DFT results

Q: What does ωB97M-V/SMD//B3LYP-D4 give for aqueous Ge-O scission with H₂O₂ as the etching species (no O-O cleavage, GeCl₃-OGeH₃ cluster for GeO₂) (3 further explicit waters, etchant at 1 mol/L, associative path) (remark: this method missed its lab check)?
A: The Gibbs energy barrier at 25 °C (largest rise from the reactants or any minimum reached first) is 60.0 kJ/mol, the log10 of the Eyring rate per bond in s⁻¹ (25 °C, 1 mol/L of etchant) is 2.3 and the log10 of the second-order Eyring rate constant per bond in L mol⁻¹ s⁻¹ (25 °C, dilute limit) is 2.3.

Q: What does ωB97M-V/SMD//B3LYP-D4 give for Si-N bond scission by aqueous HF in Si(NH₂)F₂-NHSiH₃ (a model cluster for Si3N4) (3 further explicit waters, etchant at 1 mol/L, an alternative to the lowest path found, associative path) (remark: this method missed its lab check; ωB97M-V's Si-N barriers are far below those from measured etch rates)?
A: The Gibbs energy barrier at 25 °C (largest rise from the reactants or any minimum reached first) is 39.3 kJ/mol.

Task: estimate the ωB97M-V/SMD//B3LYP-D4 result for F⁻ attack on an InF₂(H₂O)-OIn(OH)₂(H₂O) cluster representing In₂O₃ with In–O bond rupture in aqueous medium (3 further explicit waters, etchant at 1 mol/L, a path on which the metal first binds the new group) (remark: this method missed its lab check; the metal has fewer neighbors than in many solids, so may react far more easily than its film; the metal may hold too few waters; ωB97M-V's barriers on metals are below measured ones; forms with a further bridge, which can be much lower, were left out).
Answer: Gibbs energy barrier at 25 °C (largest rise from the reactants or any minimum reached first) 53.2 kJ/mol and log10 of the Eyring rate per bond in s⁻¹ (25 °C, 1 mol/L of etchant) 3.5

Task: estimate the LC-ωPBE-D3(BJ)/SMD//B3LYP-D4 result for Si–O bond cleavage in SiF₃-OSi(OH)F₂ (a cluster model of SiO₂) by OH⁻ in aqueous solution (3 further explicit waters, etchant at 1 mol/L, an alternative to the lowest path found, associative path) (remark: this method missed its lab check; rough, as a constrained structure stands in for a saddle).
Answer: Gibbs energy barrier at 25 °C (largest rise from the reactants or any minimum reached first) 68.1 kJ/mol

Q: What does PBE0-D3(BJ)/SMD//B3LYP-D4 give for H₃PO₄-mediated B–N bond scission in the SiBN model cluster B(OH)₂-NHSiH₃ in water (3 further explicit waters, etchant at 1 mol/L, associative path) (remark: this method missed its lab check)?
A: The Gibbs energy barrier at 25 °C (largest rise from the reactants or any minimum reached first) is 50.8 kJ/mol and the log10 of the Eyring rate per bond in s⁻¹ (25 °C, 1 mol/L of etchant) is 3.9.

Task: estimate the ωB97M-V/SMD//B3LYP-D4 result for the oxidation of the Si–Si bond in the silicon cluster model SiH(SiH₃)(OH)-SiH₃ by HO₂⁻ in aqueous solution (3 further explicit waters, etchant at 1 mol/L, multistep oxidation) (remark: this method missed its lab check).
Answer: Gibbs energy barrier at 25 °C (largest rise from the reactants or any minimum reached first) 28.8 kJ/mol and log10 of the Eyring rate per bond in s⁻¹ (25 °C, 1 mol/L of etchant) 7.7

Task: estimate the PBE0-D3(BJ)/SMD//B3LYP-D4 result for the aqueous cleavage of the Si-Si bond of Si(BH3⁻)(SiH3)(OH)-SiH3 (a cluster model of silicon with boron) by F⁻ (3 further explicit waters, etchant at 1 mol/L, direct path with no adduct) (remark: this method missed its lab check; continuum solvation is poor at so high a charge).
Answer: Gibbs energy barrier at 25 °C (largest rise from the reactants or any minimum reached first) 91.5 kJ/mol and log10 of the Eyring rate per bond in s⁻¹ (25 °C, 1 mol/L of etchant) -3.2

Task: estimate the ωB97M-V/SMD//B3LYP-D4 result for Si–Si scission by OH⁻(aq) at SiH₂-Si in a Si(100) cluster model (edge site, H-terminated Si10 cage) (3 further explicit waters, etchant at 1 mol/L, an alternative to the lowest path found, direct path with no adduct) (remark: this method missed its lab check).
Answer: Gibbs energy barrier at 25 °C (largest rise from the reactants or any minimum reached first) 65.8 kJ/mol

Task: estimate the LC-ωPBE-D3(BJ)/SMD//B3LYP-D4 result for HCl-mediated Y–O bond scission in the Y₂O₃ model cluster YCl₂(H₂O)-OY(OH)₂(H₂O) in water (3 further explicit waters, etchant at 1 mol/L, its parts already together, a path on which the metal first binds the new group) (remark: this method missed its lab check; the metal has fewer neighbors than in many solids, so may react far more easily than its film; the metal may hold too few waters; ωB97M-V's barriers on metals are below measured ones; forms with a further bridge, which can be much lower, were left out).
Answer: Gibbs energy barrier at 25 °C (largest rise from the reactants or any minimum reached first) 65.5 kJ/mol and log10 of the Eyring rate per bond in s⁻¹ (25 °C, 1 mol/L of preassociated etchant) 1.3

Q: What does LC-ωPBE-D3(BJ)/SMD//B3LYP-D4 give for HF-mediated hydrolytic cleavage of the Si–Si bond of the silicon model cluster SiH₂(SiH₃)-SiH₃ in water (3 further explicit waters, etchant at 1 mol/L, direct path with no adduct) (remark: this method missed its lab check)?
A: The Gibbs energy barrier at 25 °C (largest rise from the reactants or any minimum reached first) is 150.5 kJ/mol and the log10 of the Eyring rate per bond in s⁻¹ (25 °C, 1 mol/L of etchant) is -13.6.

Q: What does r²SCAN-D4/SMD//B3LYP-D4 give for Sn-O bond breaking by H2O in the water-solvated Sn(OH)₃-OSn(OH)₃ cluster model of SnO₂ (1 further explicit water, in pure water, hydrolysis) (remark: this method missed its lab check; the metal has fewer neighbors than in many solids, so may react far more easily than its film; the metal may hold too few waters; ωB97M-V's barriers on metals are below measured ones; forms with a further bridge, which can be much lower, were left out)?
A: The Gibbs energy barrier at 25 °C (largest rise from the reactants or any minimum reached first) is 33.4 kJ/mol and the log10 of the Eyring rate per bond in s⁻¹ (25 °C, in pure water) is 6.9.

Task: estimate the LC-ωPBE-D3(BJ)/SMD//B3LYP-D4 result for the aqueous cleavage of the Ge-O bond of Ge(OH)2F-OSiH3 (a cluster model of SiGe's oxide) by HF (3 further explicit waters, etchant at 1 mol/L, associative path) (remark: this method missed its lab check).
Answer: Gibbs energy barrier at 25 °C (largest rise from the reactants or any minimum reached first) 35.6 kJ/mol and log10 of the Eyring rate per bond in s⁻¹ (25 °C, 1 mol/L of etchant) 6.6

Task: estimate the LC-ωPBE-D3(BJ)/SMD//B3LYP-D4 result for Si–Si bond cleavage in the silicon cluster model SiH(SiH₃)₂-SiH₃ by HF and acetic acid in aqueous solution (3 further explicit waters, etchant at 1 mol/L, its parts already together, associative path) (remark: this method missed its lab check).
Answer: Gibbs energy barrier at 25 °C (largest rise from the reactants or any minimum reached first) 137.6 kJ/mol and log10 of the Eyring rate per bond in s⁻¹ (25 °C, 1 mol/L of preassociated etchant) -11.3

Task: estimate the PBE0-D3(BJ)/SMD//B3LYP-D4 result for acid attack by aqueous H₃O⁺ on the silicon nitride model cluster Si(NH₂)₃-NHSi(NH₂)₃ with hydrolysis of its Si–N bond (3 further explicit waters, etchant at 1 mol/L, a second alternative to the lowest path found, associative path) (remark: this method missed its lab check; ωB97M-V's Si-N barriers are far below those from measured etch rates).
Answer: Gibbs energy barrier at 25 °C (largest rise from the reactants or any minimum reached first) 67.5 kJ/mol

Task: estimate the ωB97M-V/SMD//B3LYP-D4 result for aqueous-phase Si–O bond scission by HF + H₃O⁺ in the SiO₂ model cluster Si(OH)F₂-OSi(OH)₃ (3 further explicit waters, etchant at 1 mol/L, its parts already together, an alternative to the lowest path found, associative path) (remark: this method missed its lab check).
Answer: Gibbs energy barrier at 25 °C (largest rise from the reactants or any minimum reached first) 46.6 kJ/mol

Q: What does DLPNO-CCSD(T)/CBS//B3LYP-D4 plus ωB97M-V/SMD solvation give for the aqueous cleavage of the Si-Si bond of SiH(OH)-SiH2 in the ring SiH(OH)(SiH2)3 (a cluster model of amorphous silicon) by HF2⁻ (3 further explicit waters, etchant at 1 mol/L, associative path) (remark: this method missed its lab check)?
A: The Gibbs energy barrier at 25 °C (largest rise from the reactants or any minimum reached first) is 50.8 kJ/mol and the log10 of the Eyring rate per bond in s⁻¹ (25 °C, 1 mol/L of etchant) is 3.9.

Task: estimate the PBE0-D3(BJ)/SMD//B3LYP-D4 result for Si-O hydrolysis aided by F⁻ (aqueous, SiO₂ modeled as the cluster SiF₃-OSiH₃) (3 further explicit waters, etchant at 1 mol/L, associative path) (remark: this method missed its lab check).
Answer: Gibbs energy barrier at 25 °C (largest rise from the reactants or any minimum reached first) 55.6 kJ/mol and log10 of the Eyring rate per bond in s⁻¹ (25 °C, 1 mol/L of etchant) 3.1

Task: estimate the ωB97M-V/SMD//B3LYP-D4 result for H₃PO₄-assisted hydrolysis of the Si–N bond in the silicon nitride cluster model Si(NH₂)(OH)₂-NHSiH₃ in aqueous solution (3 further explicit waters, etchant at 1 mol/L, associative path) (remark: this method missed its lab check; probably overstates the barrier, as another protonated group would leave first; ωB97M-V's Si-N barriers are far below those from measured etch rates).
Answer: Gibbs energy barrier at 25 °C (largest rise from the reactants or any minimum reached first, even off the path) 45.1 kJ/mol and log10 of the Eyring rate per bond in s⁻¹ (25 °C, 1 mol/L of etchant) 4.9

Q: What does LC-ωPBE-D3(BJ)/SMD//B3LYP-D4 give for aqueous-phase Si–O bond scission by HF + H₃O⁺ in the SiO₂ model cluster Si(OH)₂F-OSiH₃ (3 further explicit waters, etchant at 1 mol/L, its parts already together, associative path) (remark: this method missed its lab check)?
A: The Gibbs energy barrier at 25 °C (largest rise from the reactants or any minimum reached first) is 59.1 kJ/mol and the log10 of the Eyring rate per bond in s⁻¹ (25 °C, 1 mol/L of preassociated etchant) is 2.4.

Q: What does LC-ωPBE-D3(BJ)/SMD//B3LYP-D4 give for Si–N bond cleavage by F⁻ in the silicon nitride cluster model Si(OH)₃-NHSiF₃ in aqueous solution (3 further explicit waters, etchant at 1 mol/L, associative path) (remark: this method missed its lab check; ωB97M-V's Si-N barriers are far below those from measured etch rates)?
A: The Gibbs energy barrier at 25 °C (largest rise from the reactants or any minimum reached first) is 81.0 kJ/mol and the log10 of the Eyring rate per bond in s⁻¹ (25 °C, 1 mol/L of etchant) is -1.4.

Task: estimate the ωB97M-V/SMD//B3LYP-D4 result for the aqueous oxidation of the Si-Si bond of SiH2(OH)-SiH2PH2 (a cluster model of phosphorus-doped silicon) by peracetic acid (3 further explicit waters, etchant at 1 mol/L, multistep oxidation) (remark: this method missed its lab check).
Answer: Gibbs energy barrier at 25 °C (largest rise from the reactants or any minimum reached first) 83.7 kJ/mol, log10 of the Eyring rate per bond in s⁻¹ (25 °C, 1 mol/L of etchant) -1.9 and log10 of the second-order Eyring rate constant per bond in L mol⁻¹ s⁻¹ (25 °C, dilute limit) -1.9

Q: What does DLPNO-CCSD(T)/CBS//B3LYP-D4 plus ωB97M-V/SMD solvation give for the aqueous cleavage of the Si-H bond of Si(OSiH3)(SiH3)2-H (a cluster model of silicon's native oxide) by F⁻ (3 further explicit waters, etchant at 1 mol/L, associative path) (remark: this method missed its lab check)?
A: The Gibbs energy barrier at 25 °C (largest rise from the reactants or any minimum reached first) is 99.5 kJ/mol and the log10 of the Eyring rate per bond in s⁻¹ (25 °C, 1 mol/L of etchant) is -4.6.

Task: estimate the r²SCAN-D4/SMD//B3LYP-D4 result for the aqueous cleavage of the Ge-Ge bond of GeF3-GeH3 (a cluster model of germanium) by HF (3 further explicit waters, etchant at 1 mol/L, an alternative to the lowest path found, associative path) (remark: this method missed its lab check; ωB97M-V's barriers for Ge and SiGe are far above those from measured etch rates).
Answer: Gibbs energy barrier at 25 °C (largest rise from the reactants or any minimum reached first) 158.7 kJ/mol

Task: estimate the LC-ωPBE-D3(BJ)/SMD//B3LYP-D4 result for the aqueous oxidation of the Si-Si bond of Si(OH)-Si under the dimer of a nine-atom cage cut from Si(100) and capped with H (a cluster model of silicon) by peracetic acid (3 further explicit waters, etchant at 1 mol/L, multistep oxidation) (remark: this method missed its lab check).
Answer: Gibbs energy barrier at 25 °C (largest rise from the reactants or any minimum reached first) 94.9 kJ/mol and log10 of the Eyring rate per bond in s⁻¹ (25 °C, 1 mol/L of etchant) -3.8

Task: estimate the r²SCAN-D4/SMD//B3LYP-D4 result for Si–N bond cleavage by F⁻ in the silicon nitride cluster model Si(NH₂)F₂-NHSiH₃ in aqueous solution (3 further explicit waters, etchant at 1 mol/L, an alternative to the lowest path found, associative path) (remark: this method missed its lab check; ωB97M-V's Si-N barriers are far below those from measured etch rates).
Answer: Gibbs energy barrier at 25 °C (largest rise from the reactants or any minimum reached first) 63.3 kJ/mol

Task: estimate the ωB97M-V/C-PCM//B3LYP-D4 result for F⁻ attack on a Si(OH)₃-NHSi(CH₃)₃ cluster representing SiCN with Si–N bond rupture in aqueous medium (3 further explicit waters, etchant at 1 mol/L, associative path) (remark: this method missed its lab check; ωB97M-V's Si-N barriers are far below those from measured etch rates).
Answer: Gibbs energy barrier at 25 °C (largest rise from the reactants or any minimum reached first) 67.1 kJ/mol and log10 of the Eyring rate per bond in s⁻¹ (25 °C, 1 mol/L of etchant) 1.0

Q: What does ωB97M-V/C-PCM//B3LYP-D4 give for the aqueous cleavage of the Si-O bond of Si(OSiH3)(OH)2-OSiH3 (a cluster model of SiO2) by HF2⁻ (3 further explicit waters, etchant at 1 mol/L, associative path) (remark: this method missed its lab check)?
A: The Gibbs energy barrier at 25 °C (largest rise from the reactants or any minimum reached first) is 50.9 kJ/mol and the log10 of the Eyring rate per bond in s⁻¹ (25 °C, 1 mol/L of etchant) is 3.9.

Task: estimate the ωB97M-V/C-PCM//B3LYP-D4 result for the aqueous cleavage of the B-O bond of B(OH)2-OPO(OH)2 (a cluster model of borophosphosilicate glass) by OH⁻ (3 further explicit waters, etchant at 1 mol/L, associative path) (remark: this method missed its lab check).
Answer: Gibbs energy barrier at 25 °C (largest rise from the reactants or any minimum reached first) 25.6 kJ/mol and log10 of the Eyring rate per bond in s⁻¹ (25 °C, 1 mol/L of etchant) 8.3

Q: What does r²SCAN-D4/SMD//B3LYP-D4 give for aqueous-phase Si–O bond scission by H₃PO₄ + H₃O⁺ in the SiO₂ model cluster Si(OSiH₃)₃-OH (3 further explicit waters, etchant at 1 mol/L, its parts already together, associative path) (remark: this method missed its lab check)?
A: The Gibbs energy barrier at 25 °C (largest rise from the reactants or any minimum reached first) is 57.9 kJ/mol and the log10 of the Eyring rate per bond in s⁻¹ (25 °C, 1 mol/L of preassociated etchant) is 2.7.

Task: estimate the DLPNO-CCSD(T)/CBS//B3LYP-D4 plus ωB97M-V/SMD solvation result for the aqueous cleavage of the Si-B bond of SiH2(OH)-BH3⁻ (a cluster model of boron-doped silicon) by water (3 further explicit waters, in pure water, direct path with no adduct) (remark: this method missed its lab check).
Answer: Gibbs energy barrier at 25 °C (largest rise from the reactants or any minimum reached first) 148.1 kJ/mol and log10 of the Eyring rate per bond in s⁻¹ (25 °C, in pure water) -13.1

Q: What does PBE0-D3(BJ)/SMD//B3LYP-D4 give for the aqueous cleavage of the Si-O bond of SiH-O at a corner of the cage Si4O6, whose other corners bear H (a cluster model of hydrogen silsesquioxane) by HF (3 further explicit waters, etchant at 1 mol/L, associative path) (remark: this method missed its lab check)?
A: The Gibbs energy barrier at 25 °C (largest rise from the reactants or any minimum reached first) is 39.1 kJ/mol and the log10 of the Eyring rate per bond in s⁻¹ (25 °C, 1 mol/L of etchant) is 5.9.

Task: estimate the r²SCAN-D4/SMD//B3LYP-D4 result for the Ge(SiH₃)(OH)₂-SiH₃ + HOCl reaction in water (Ge–Si bond oxidation, cluster model of SiGe) (3 further explicit waters, etchant at 1 mol/L, an alternative to the lowest path found, multistep oxidation) (remark: this method missed its lab check; ωB97M-V's barriers for Ge and SiGe are far above those from measured etch rates).
Answer: Gibbs energy barrier at 25 °C (largest rise from the reactants or any minimum reached first) 63.6 kJ/mol